crystal; space group; case; method; remark; result
thermal ALD of Ni on an Ni(111) substrate with sequential NiCp(NO) and CH3CH(CH3)OH exposures, NiCp(NO) first; -; doses: 10 Pa for 2 s then 100 Pa for 10 s, with 5 s purges; a mean-field microkinetic model on RPBE//rev-vdW-DF2 (worse than guessing on published processes); "this model missed its lab check; the model has no sink for the precursor's carbon, so any that stays limits growth; no growth of Ni, with solid C favoured; that may be false, as this functional puts deposition too far uphill; the precursor alone deposits more if its residues can form a compound; not yet steady"; net Ni growth per cycle (400 °C) 0.0098 atoms/nm²
(0001) surface of β-Si3N4 covered by 6.0 NH2 and 6.0 NH per nm²; -; reaction N-H* + Cu(hfac)2 → N-Cu(hfac)* + Hhfac (first ligand exchange), 1.50 nm² cell; rev-vdW-DF2//r2SCAN+rVV10; "r2SCAN+rVV10 missed its lab check on barriers; the path ends above the lowest product, and the step's own rise may be far lower"; overall barrier (largest rise from any state to a later one, desorption included) 1.51 eV
single Co adatom on Ta(110) with Ni in a quarter of its top layer; -; -; DFT (PBEsol); "not checked against measurements; a lower route may have been missed; the adatom is metastable, as it's lower once it enters or rearranges the surface; it may sink or react before it hops; the adatom is partly embedded, or the surface buckles under it; functionals disagree on its spin; the added element's arrangement is assumed"; "hopping diffusion barrier in the easiest direction 0.981 eV; barrier for exchange with a surface atom 0.003 eV"
GaAs (gallium monoarsenide); -; Ga-Li pair (Ga(As)–Li(i)), in its lowest form at each charge; DFT (r2SCAN); "the spin is unsure; one charge would lose its carrier to a band"; "transition level above valence band (+1/0) -0.04 eV; pressure coefficient of the transition level's height above the valence band (+1/0) -10 meV/GPa; pressure coefficient of the transition level's depth below the conduction band (+1/0) 121 meV/GPa"
initially clean InP(110) after adsorption of 5.4 Br atoms per nm²; -; reaction 1/2 Br2(g) → Br(surface), 1.47 nm² cell; rev-vdW-DF2//r2SCAN+rVV10; "r2SCAN+rVV10 missed its lab check on metals; a rebuilt layer, which a real surface needn't reach"; "mean reaction energy (from zero up to this coverage) -1.58 eV; mean reaction energy (from 4.1 per nm² up to this coverage) -1.42 eV"
amorphous In-Ga-Zn oxide (In:Ga:Zn = 10:1:1); -; O atom (bonded to 4 In at 2.04 to 2.24 Å), defect-free, quenched sample 6; HSE06 on r2SCAN geometries; "such values missed their lab check; a learned potential made the glass"; quadrupole coupling C_Q of ¹⁷O -1.52 MHz
amorphous InGaZnO_x (In/Ga/Zn molar ratio 1/1/4); -; "O atom (bonded to 2 In and 2 Zn; 3.00 Å from the defect) (the higher in coupling of 2 such) at an O vacancy holding one H (charge +1; as H on metal; the missing O was bonded to 2 In and 2 Zn; nearest metals In at 1.9 Å, Zn at 2.0 Å, Zn at 2.2 Å, In at 3.0 Å and Ga at 3.0 Å)"; DFT (r2SCAN); "such values missed their lab check; a learned potential made the glass"; "quadrupole coupling C_Q of ¹⁷O 3.38 MHz; field-gradient asymmetry η 0.72"
(-111)-oriented monoclinic HfO2 after surface hydroxylation (2.3 × 10¹⁴ terminal and 2.3 × 10¹⁴ bridging OH groups/cm²); -; "C atom (bonded to 3 H and N; one of 6 alike) of intact adsorbed Al(NMe2)3, coverage 0.76 per nm²"; r2SCAN+rVV10; -; "shortest bond length C-H 1.09 Å; longest bond length C-H 1.10 Å; bond length C-N 1.49 Å; height above the adsorbate-free surface's top heavy atom 1.1 Å"
CoSi (cobalt monosilicide); P213, no. 198; one extra P atom, having taken the site of one Si, which it pushed off; LAK + defect scattering theory; "not checked against measurements; only the initial slope, as a whole at.% may add far less; may not be converged with the cell's size; less reliable, as a host atom has left its site"; residual resistivity in the dilute limit 3880 μΩ cm per at.%
H-passivated 4H-SiC(11-20); -; reaction Cl(g) + H* → HCl(g) (abstraction by a radical) at a surface Si atom, 1.07 nm² cell; r2SCAN+rVV10; other bonds change too; "Bader charge of the reacting Si atom at the transition state 2.81 e; Bader charge of the reacting H atom at the transition state -0.45 e; Bader charge of the reacting Cl atom at the transition state -0.60 e"
β-gallium sesquioxide; C2/m, no. 12; Li substitutional on Ga, charge 0, spin 1, on the Ga site with 4 O at a mean 1.84 Å, about C1 symmetry, nucleus: Ga with 4 O at 1.82 to 1.89 Å, 3.54 Å from the atom with the most spin; hybrid DFT (HSE06); -; "quadrupole coupling eQVzz/h of ⁶⁹Ga -24.3 MHz; field-gradient asymmetry η 0.86; net spin on the atom (in its Voronoi cell) -0.006 electrons; net s spin on the atom (in its PAW sphere) -0.005 electrons; net p spin on the atom (in its PAW sphere) -0.010 electrons; net d spin on the atom (in its PAW sphere) 0.005 electrons"
amorphous InGaZnO_x (In/Ga/Zn molar ratio 2/1/3); -; O atom (neighbours Zn at 1.95 Å (which has 4 O), Zn at 1.96 Å (4 O), Ga at 1.98 Å (5 O), Zn at 2.09 Å (5 O)), defect-free, quenched sample 7, 1 eV broadening, energy scale calibrated to ZnO's measured peak; LAK with a full core hole on r2SCAN geometries; "such values missed their lab check; a learned potential made the glass"; "onset of the O K-edge absorption (where the cross-section reaches 0.25 Mb) 531.71 eV; centroid of the O K-edge absorption (over 528 to 548 eV) 538.75 eV; peak energy of the O K-edge absorption (1st of 6 peaks) 533.2 eV; peak energy of the O K-edge absorption (2nd of 6 peaks) 536.4 eV; peak energy of the O K-edge absorption (3rd of 6 peaks) 538.5 eV; peak energy of the O K-edge absorption (4th of 6 peaks) 540.5 eV"
H_i defect in amorphous In-Ti oxide, cation ratio In:Ti = 5:1; -; charge -1, as a hydroxyl whose O is bonded to In at 2.25 Å, In at 2.29 Å, In at 2.57 Å, with the next O 2.07 Å from H; DFT (r2SCAN); "a learned potential made the glass; this method's wavenumbers just missed their lab check"; "harmonic O-H stretch wavenumber 3511 cm-1; O-H bond length 0.977 Å; Bader charge of H 0.57 e"
fluorinated (0001) surface of α-Al2O3, with terminal and bridging F at 5.1 and 5.1 nm⁻² respectively; -; etch step *AlF + *O + HF(g) → *AlF-F + *O-H (HF splitting its H-F bond), at a site with one Al that starts bonded to O at 1.78, O at 1.80, O at 1.88, O at 1.92, O at 1.97 and F at 1.89 Å, 1.37 nm² cell; r2SCAN+rVV10; not checked against measurements; adsorption energy before reaction (negative if bound) -0.92 eV
amorphous SiOCN with 11% H (modelled as Si40O40N18C10H14); -; reaction Si-C + HCl → Si-Cl + H-C of one molecule with one Si-C bond, at one 1.98 Å bond picked for a low product, with the attacked Si bonded to 2 O, 1 N and 1 C, and the leaving C to 2 H and 2 Si at angles of 97°, 109° and 140° to the bond; r2SCAN+rVV10; the glass is a bond-switching model; "computed gap of the cell at Γ (before the molecule comes) 4.68 eV; computed gap of the cell at Γ (with the molecule beside it, before it reacts) 4.69 eV; computed gap of the cell at Γ (at the transition state) 4.48 eV; computed gap of the cell at Γ (in the product) 4.77 eV"
Si0.5Ge0.5(100)-(2×1) with the single dangling bond of every dimer atom passivated by H; -; "band of the antisymmetric C-H stretch of CH3 bonded to N (the lower in wavenumber of 2 such; 5 modes per cell) at the reacting site after the step Si-H* + Hf(NEtMe)4 → Si-Hf(NEtMe)3* + HNEtMe, 1.2 nm² cell"; rev-vdW-DF2; "not checked against measurements; one random arrangement of the alloy; the product may have lower forms"; infrared intensity (per cell, field normal to the surface) 26 km/mol
CdTe (cadmium(II) telluride); F-43m, no. 216; in biaxial tension in (111), equal strains in the plane, free along its normal; RPBE; "not checked against measurements; in r2SCAN an instability sets in before the peak"; "ideal biaxial strength (first peak of the true stress) 4.76 GPa; engineering biaxial strain at the peak stress 18 %"
Si3N4/GaN (polar faces); -; "N atom (bonded to 3 Si at 1.70 to 1.78 Å; 1.8 Å from the defect's centre; 3.7 Å into the amorphous Si3N4 from the interface at the N face (000-1) of GaN) at a Si dangling bond (backed by three N) (charge 0; spin moment 1 μB; 5.1 Å into the amorphous Si3N4 from the interface at the N face (000-1) of GaN) in a stack"; hybrid DFT (HSE06); one small model of the interface; intrinsic-atomic-orbital (IAO) charge of N (ground state) -1.11 e
clean Mo(110) surface; -; "band of the bend of CH bonded to two C and Mo (the lower in wavenumber of 2 such; one mode per cell) at the reacting site before the step C5H5* → C5H4* + H* (earlier: Cp is adsorbed alone), 1.1 nm² cell"; r2SCAN+rVV10; such values missed their lab check in r2SCAN+rVV10; harmonic wavenumber 673 cm-1
tetragonal strontium titanium trioxide; I4/mcm, no. 140; Pt substitutional on Ti, charge +1, spin 1/2, about C1 symmetry, nucleus: Ti with 6 O at 1.84 to 2.07 Å, 3.98 Å from the atom with the most spin; DD-PBE0 on HSE06 geometries; some of the distortion may be the host's own; net spin on the atom (in its Voronoi cell) -0.004 electrons
α-cristobalite SiO2(101) slab bearing 4.9 single silanols (≡Si-OH) per square nanometer of surface; -; "band of the bend of OH bonded to Si (the 3rd highest in wavenumber of 6 such; one mode per cell) at the reacting site before the step Si-O-H* + HfCl4 → Si-O-HfCl3* + HCl (earlier: SiCl4 binds at O-H and loses Cl as HCl, then H2O replaces the grafted group's Cl with OH, releasing HCl (three times)), 1.6 nm² cell"; DFT (PBEsol); such values missed their lab check in r2SCAN+rVV10; harmonic wavenumber 1039 cm-1
H_i defect in amorphous In-Zn oxide, cation ratio In:Zn = 5:1; -; 174-atom sample no. 3; r2SCAN + transition-state theory; "a learned potential made the glass; the activation energy is too high, to judge by measurements; corrected for the glass's own relaxation"; log10 of the defect's diffusivity in cm²/s (at 400 °C, Fermi level at the conduction band minimum, with trapping at charge -1) -9.3
ZrSiO4 (zirconium(IV) silicate); I41/amd, no. 141; Al-H pair (Al(Si)–H(i)), charge 0, atom: Al with 4 O at 1.70 to 1.80 Å, part of the defect; HSE06 ΔSCF on r2SCAN geometries; such values missed their lab check, which had only other elements; core-level Al 2p binding-energy shift (relative to Al on Si's site at charge -1) 0.82 eV
bilayer of GaSe-type GaInS2 (S-Ga-In-S from the bottom) on HfSe2 with its upper layer shifted 1/6 of the cell's long diagonal from AbC CaaC stacking; -; sites lettered from the bottom, anions in capitals, strained to a common lattice, AbC AbbA is at 1/3; r2SCAN+rVV10; not checked against measurements; "energy relative to AbC AbbA stacking 50.64 meV per unit cell; interlayer spacing between the facing atomic planes 3.498 Å; electrostatic potential step (vacuum above minus below) -305.5 mV"